Simulation summary

With GGA-PBEsol, we obtain for bismuth oxysulfide (space group Pnnm, No. 58) (remark: doubtful) an average high-frequency dielectric constant of 11.28 and a zero-frequency electronic refractive index (directional average) of 3.358.